Computed values

r²SCAN run on Sn2MgO5 (space group Cmcm, orthorhombic) finished: highest principal lattice thermal conductivity (LTC) at 300 K from an r2SCAN phonon BTE calculation = 11.86 W/(m K)